HSEsol run on Zn2Ge2AsP3 (C2) finished: theoretical energy gap = 1.6 eV
DFT-PBE run on ordered PbS0.5Se0.5 (R-3m, no. 166), substitutional phosphorus impurity at the sulfur site, dopant: P, 25% finished: theoretical electronic gap between occupied and empty levels = 0.000 eV
DFT-PBEsol run on (11-20)-oriented ReRu surface (R-3m, no. 166), slab thickness = 6.8 Å finished: average DOS within approximately ±0.2 eV of the Fermi level = 0.999 states/eV per atom
Stillinger-Weber (force field) run on ordered ZnSe0.25S0.75 (P-43m, no. 215) finished: modulus of rigidity (Hill average) = 31.70 GPa, modulus of elasticity (Hill average) = 83.97 GPa, elastic modulus C11 = 113.5 GPa, elastic modulus C12 = 62.85 GPa, elastic modulus C44 = 36.80 GPa, VRH Poisson's ratio = 0.325
r2SCAN+rVV10 run on SnGeSi (P3m1, no. 156) finished: theoretical energy gap = 0.0 eV
DFT-PBE run on FeB-type TiSi (Pnma), (010) surface, 7.2 Å film (remark: doubtful: it includes the strain energy of another functional's geometry) finished: γ_surf = 1.9 J m-2
DFT (LDA) run on 1T-SnSe2, 2D form, 2-layer slab finished: hole effective mass (harmonic mean over directions) = 0.301 m0
DFT-PBEsol run on ordered Mg0.5Zn0.5SiO3 (R3, no. 146), substitutional indium impurity at the silicon site (site 1 of 2), 1 out of 8 finished: substitutional energy = 6.8 eV
DFT-PBE run on (110)-oriented RuNiAl2 surface (P4/mmm, no. 123), slab thickness = 4.2 Å (remark: doubtful) finished: average DOS within approximately ±0.2 eV of the Fermi level = 0.714 states/eV per atom
DFT-PBEsol run on Fe3Al (Fm-3m), Sn substituting for Al, 1 in 8 finished: substitutional energy = 1.0 eV
DFT (LDA) run on ScZr (P3m1), neutral Zr vacancy (site 5 of 5), 40-atom cell finished: average DOS within approximately ±0.4 eV of the Fermi level = 1.472 states/eV per atom
DFT-PBEsol run on Au3Cu3Sn2 (Amm2, no. 38), neutral hydrogen in an interstitial position, 32 atoms/cell finished: average DOS within approximately ±0.4 eV of the Fermi level = 0.267 states/eV per atom
PBE+D3(BJ) run on (110)-oriented B2 CsI surface, slab thickness = 12.7 Å finished: conduction band minimum below the vacuum level = 1.4 eV [lab value: CsI (Pm-3m): electron affinity = 0.1 eV]
PET-MAD-S 1.6 (machine-learned potential) run on tetragonal WSi2 (I4/mmm), Zr substituting for W, 1 in 9 finished: substitutional energy = 0.5 eV
DFT-PBEsol run on ordered Ta0.6Nb0.4C (C2/m, no. 12), neutral carbon-site vacancy (site 2 of 3), 30 atoms/cell finished: average DOS within approximately ±0.4 eV of the Fermi level = 0.350 states/eV per atom
DFT (LDA) run on (11-20)-oriented HfZr2S6 surface (P-3m1, no. 164), slab thickness = 9.4 Å finished: ionization potential (IP) = 5.2 eV